First-principles data

β-Ga2O3 (C2/m), C on O's site next to interstitial Li, in its lowest form at each charge; r2SCAN (remark: its two charges lie on unlike sites or axes; not checked against measurements); transition level above valence band (+1/-1) 2.41 eV; pressure coefficient of the transition level's height above the valence band (+1/-1) 13 meV/GPa; pressure coefficient of the transition level's depth below the conduction band (+1/-1) 32 meV/GPa
ordered GeSe0.75S0.25 (P-1, no. 2), sulfur-site chlorine (ClS), chemically ordered alloy; HSE06 + a hydrogenic model with r2SCAN's band mass (remark: this method missed its lab check); transition level above valence band (+1/0) 1.45 eV; transition level below conduction band (+1/0) 0.01 eV
β-Si3N4 (P63/m, no. 176), silicon-site gold (AuSi), spin-polarized, total moment 0 μB at charge state -1 and 1 μB at charge state -2, not the lowest-energy structure but a metastable one at charge state -1; HISS (remark: this method missed its lab check); transition level above valence band (-1/-2) 2.45 eV; transition level below conduction band (-1/-2) 4.17 eV
zinc indium gallium oxide ZnInGaO4 (R3m, no. 160), zinc-site rhodium (RhZn); DD-RSH-CAM (remark: less sure for a partly filled d or f shell; the host's gap may be too wide); transition level above valence band (+3/+2) 1.40 eV; transition level below conduction band (+3/+2) 3.07 eV; transition level above valence band (+2/+1) 1.91 eV; transition level below conduction band (+2/+1) 2.56 eV; transition level above valence band (+1/0) 3.83 eV; transition level below conduction band (+1/0) 0.63 eV
substitutional CH3 on the S site in a freestanding 2H-MoS2 monolayer; HSE06 (remark: the same atoms are lower as another defect; such values missed their lab check); transition level above valence band (+1/0) 1.14 eV; transition level below conduction band (+1/0) 1.08 eV; transition level relative to the vacuum level (+1/0) -5.23 eV; transition level above valence band (0/-1) 2.09 eV; transition level below conduction band (0/-1) 0.13 eV; transition level relative to the vacuum level (0/-1) -4.29 eV
Si, gallium–aluminum complex (GaSi–AlSi), ground-state configuration in each charge state; r2SCAN (remark: the pair may not be bound); transition level above valence band (-1/-2) 0.73 eV; pressure coefficient of the transition level's height above the valence band (-1/-2) -4 meV/GPa; pressure coefficient of the transition level's depth below the conduction band (-1/-2) -14 meV/GPa
Ni on N's site in free-standing monolayer h-BN; r2SCAN+rVV10 (remark: such values missed their lab check); transition level above valence band (+1/0) 1.56 eV; transition level relative to the vacuum level (+1/0) -4.48 eV; transition level above valence band (0/-1) 4.47 eV; transition level relative to the vacuum level (0/-1) -1.57 eV
zinc-blende AlP (F-43m, no. 216), phosphorus-site sulfur (SP); r2SCAN with HSE06 band edges + a hydrogenic model with r2SCAN's band mass (remark: this method missed its lab check); transition level above valence band (+1/0) 2.23 eV; transition level below conduction band (+1/0) 0.05 eV
alpha-BeO, beryllium-site lithium (LiBe), ground-state configuration in each charge state; DD-r2SCAN (remark: not checked against measurements); transition level above valence band (+1/0) 1.18 eV; pressure coefficient of the transition level's height above the valence band (+1/0) -8 meV/GPa; pressure coefficient of the transition level's depth below the conduction band (+1/0) 59 meV/GPa
baddeleyite-type HfO2, interstitial tantalum (Ta_i); DD-RSH-CAM (remark: a lower state may be missing; spin-orbit coupling matters here, and is left out; less sure for a partly filled d or f shell; this method missed its lab check); transition level above valence band (+4/+3) 3.75 eV; transition level below conduction band (+4/+3) 3.03 eV; transition level above valence band (+3/+2) 4.09 eV; transition level below conduction band (+3/+2) 2.69 eV; transition level above valence band (+2/+1) 4.88 eV; transition level below conduction band (+2/+1) 1.91 eV
4H-SiC, vacancy–phosphorus complex (VSi–PC), at the hexagonal Si site and the quasi-cubic C site, total magnetic moment 0 μB (charge -1) and 1 μB (charge -2), metastable state of charge -2; HSE06 (remark: the same atoms are lower as another defect); transition level above valence band (-1/-2) 2.64 eV; transition level below conduction band (-1/-2) 0.50 eV
zinc-blende Ge0.5Si0.5 (F-43m, no. 216), germanium-site bismuth (BiGe); DD-RSH-CAM (remark: spin-orbit coupling matters here, and is left out; a less sure level; may be too deep; this method missed its lab check); transition level above valence band (+1/0) 0.97 eV; transition level below conduction band (+1/0) 0.04 eV
α-TeO2 (P41212), interstitial Cl; G₀W₀@r2SCAN + r2SCAN relaxation energies (remark: a lower state may be missing; the host's gap may be too narrow; not converged with the cell's size; not checked against measurements); transition level above valence band (+1/-1) 1.58 eV
A-type La2O3, oxygen-site bromine (BrO), at the 1a Wyckoff position with 6 La + 6 O neighbours, average distance 2.94 Å; DD-RSH-CAM (remark: r2SCAN misplaces the host's 4f levels; a less sure level; may be too shallow; the host's gap may be too wide; this method missed its lab check); transition level above valence band (+1/0) 5.53 eV; transition level below conduction band (+1/0) 0.76 eV
O2 on S's site in free-standing monolayer GaS; r2SCAN+rVV10 (remark: an unsure charge correction; such values missed their lab check); transition level above valence band (-1/-2) 3.67 eV; transition level below conduction band (-1/-2) -0.86 eV; transition level relative to the vacuum level (-1/-2) -2.83 eV
vacancy of Se in free-standing monolayer MoSSe (Janus 2H); HSE06 (remark: such values missed their lab check); transition level above valence band (+1/0) -0.27 eV; transition level below conduction band (+1/0) 2.38 eV; transition level relative to the vacuum level (+1/0) -6.34 eV; transition level above valence band (0/-1) 1.57 eV; transition level below conduction band (0/-1) 0.54 eV; transition level relative to the vacuum level (0/-1) -4.50 eV
rutile TiO2, titanium-site indium (InTi); DD-RSH-CAM (remark: a lower state may be missing; this method missed its lab check); transition level above valence band (+1/0) 0.12 eV; transition level below conduction band (+1/0) 3.95 eV; transition level above valence band (0/-1) 0.82 eV; transition level below conduction band (0/-1) 3.26 eV
C (Fd-3m, no. 227), substitutional nickel (NiC), ground-state configuration in each charge state; HSE06 (remark: the spin is unsure); transition level above valence band (+1/0) 1.39 eV; pressure coefficient of the transition level's height above the valence band (+1/0) 3 meV/GPa; pressure coefficient of the transition level's depth below the conduction band (+1/0) 2 meV/GPa
Ge, substitutional platinum (PtGe), M_tot = 1 μ_B at q = +1, M_tot = 0 μ_B at q = 0; DD-r2SCAN (remark: the spin is unsure); transition level above valence band (+1/0) 0.07 eV; transition level below conduction band (+1/0) 0.63 eV [measured: Ge (Fd-3m): defect level below the conduction band 0.17 eV (for Pt, electron trap, donor assignment questioned, DLTS), defect level below the conduction band 0.21 eV (for Pt, electron trap, donor assignment questioned, DLTS)]
zinc oxide ZnO, zinc-site iron (FeZn), ground-state configuration in each charge state; DD-r2SCAN (remark: not checked against measurements); transition level above valence band (+1/0) 3.03 eV; pressure coefficient of the transition level's height above the valence band (+1/0) -4 meV/GPa; pressure coefficient of the transition level's depth below the conduction band (+1/0) 19 meV/GPa [measured: ZnO (P63mc): defect level below the conduction band 0.2 eV (for Fe, donor, Fe on Zn site, E2 level, apparent energy lowered by electric field, DLTS)]
ordered Ga0.125Al0.875N (Cm, no. 8), gallium-site zinc (ZnGa), chemically ordered alloy; DD-RSH-CAM (remark: a lower state may be missing; this method missed its lab check); transition level above valence band (+1/0) 0.63 eV; transition level below conduction band (+1/0) 5.36 eV; transition level above valence band (0/-1) 1.45 eV; transition level below conduction band (0/-1) 4.54 eV
Si2CN4 (Aea2), P on N's site, on the 8b site with 1 C neighbours at a mean 1.21 Å; DD-RSH-CAM; transition level above valence band (+2/+1) 1.92 eV; transition level below conduction band (+2/+1) 5.55 eV; transition level above valence band (+1/0) 2.17 eV; transition level below conduction band (+1/0) 5.30 eV
N on an outer site of S in free-standing monolayer TiS3; r2SCAN+rVV10+SOC (remark: such values missed their lab check); transition level above valence band (+1/0) -0.51 eV; transition level below conduction band (+1/0) 1.03 eV; transition level relative to the vacuum level (+1/0) -6.09 eV; transition level above valence band (0/-1) 0.32 eV; transition level below conduction band (0/-1) 0.20 eV; transition level relative to the vacuum level (0/-1) -5.27 eV
gallium arsenide GaAs, gallium-site cadmium (CdGa); DD-RSH-CAM (remark: spin-orbit coupling matters here, and is left out; may be too deep; this method missed its lab check); transition level above valence band (0/-1) 0.29 eV; transition level below conduction band (0/-1) 1.28 eV [measured: GaAs (F-43m): defect level above the valence band 34.7 meV, or 0.0347 eV (for Cd, acceptor on Ga site); GaAs (zincblende, F-43m): defect level above the valence band 0.0347 eV (for Cd, acceptor)]